Q: What does r2SCAN+rVV10 give for CsAgLaBr6 in C2?
A: The mean Bader charge on cesium atoms is 0.87 e, the mean Bader charge on silver atoms is 0.66 e, the mean Bader charge on lanthanum atoms is 2.02 e and the mean Bader charge on bromine atoms is -0.59 e.

Task: estimate the r2SCAN+rVV10 result for K$_{2}$CrU$_{2}$Se$_{6}$ in C2/m.
Answer: mean Bader charge on potassium atoms 0.81 e, mean Bader charge on chromium atoms 1.27 e, mean Bader charge on uranium atoms 1.92 e and mean Bader charge on selenium atoms -1.12 e

Task: estimate the DFT-r2SCAN result for LaPd$_{2}$GeSi in I4mm.
Answer: mean Bader charge on lanthanum atoms 1.61 e, mean Bader charge on palladium atoms -0.68 e, mean Bader charge on germanium atoms -0.35 e and mean Bader charge on silicon atoms 0.10 e

Task: estimate the DFT-r2SCAN result for Y$_{3}$Ir$_{3}$Al in Cmcm.
Answer: mean Bader charge on yttrium atoms 1.68 e, mean Bader charge on iridium atoms -2.22 e and mean Bader charge on aluminum atoms 1.63 e

Q: What does DFT-r2SCAN give for orthorhombic Sr₂NiIrAl₄ in No. 38?
A: The mean Bader charge on strontium atoms is 1.33 e, the mean Bader charge on nickel atoms is -2.87 e, the mean Bader charge on iridium atoms is -4.16 e and the mean Bader charge on aluminum atoms is 1.09 e.

Q: What does DFT-r2SCAN give for Y$_{2}$CoNi in P2$_{1}$/m?
A: The mean Bader charge on yttrium atoms is 1.48 e, the mean Bader charge on cobalt atoms is -1.44 e and the mean Bader charge on nickel atoms is -1.52 e.

Q: What does DFT-r2SCAN give for Y$_{2}$Co$_{2}$Zn in C2/c?
A: The mean Bader charge on yttrium atoms is 1.49 e, the mean Bader charge on cobalt atoms is -1.17 e and the mean Bader charge on zinc atoms is -0.64 e.

Q: What does r2SCAN+rVV10 give for Bi2CuTiS5 in Cmc21?
A: The mean Bader charge on bismuth atoms is 1.25 e, the mean Bader charge on copper atoms is 0.51 e, the mean Bader charge on titanium atoms is 1.76 e and the mean Bader charge on sulfur atoms is -0.96 e.

Task: estimate the r2SCAN+rVV10 result for LaAgSe$_{2}$ in Cc.
Answer: mean Bader charge on silver atoms 0.32 e, mean Bader charge on lanthanum atoms 1.84 e and mean Bader charge on selenium atoms -1.08 e

Q: What does DFT-r2SCAN give for Mg$_{4}$RhBi in C2/c?
A: The mean Bader charge on magnesium atoms is 1.44 e, the mean Bader charge on rhodium atoms is -3.48 e and the mean Bader charge on bismuth atoms is -2.27 e.

Task: estimate the r2SCAN+rVV10 result for P$_{3}$N$_{3}$Br$_{3}$F$_{3}$ in Cmc2$_{1}$.
Answer: mean Bader charge on phosphorus atoms 3.28 e, mean Bader charge on nitrogen atoms -2.13 e, mean Bader charge on bromine atoms -0.32 e and mean Bader charge on fluorine atoms -0.83 e

Task: estimate the DFT-r2SCAN result for Y$_{3}$RuZn$_{2}$ in Cmmm.
Answer: mean Bader charge on yttrium atoms 1.50 e, mean Bader charge on ruthenium atoms -2.04 e and mean Bader charge on zinc atoms -1.23 e

Task: estimate the r2SCAN+rVV10 result for Ni$_{3}$Bi$_{2}$ in P-3m1.
Answer: mean Bader charge on nickel atoms -0.17 e and mean Bader charge on bismuth atoms 0.26 e

Task: estimate the DFT-r2SCAN result for tetragonal ADA (monoammonium arsenate).
Answer: mean Bader charge on nitrogen atoms -1.19 e, mean Bader charge on hydrogen atoms 0.56 e, mean Bader charge on arsenic atoms 2.83 e and mean Bader charge on oxygen atoms -1.25 e

Q: What does DFT-r2SCAN give for TiNiZn$_{2}$ in I4/mmm?
A: The mean Bader charge on titanium atoms is 1.32 e, the mean Bader charge on nickel atoms is -0.81 e and the mean Bader charge on zinc atoms is -0.25 e.

Q: What does DFT-r2SCAN give for NaSbTeO6 in P-31c?
A: The mean Bader charge on sodium atoms is 0.91 e, the mean Bader charge on antimony atoms is 3.04 e, the mean Bader charge on tellurium atoms is 3.40 e and the mean Bader charge on oxygen atoms is -1.23 e.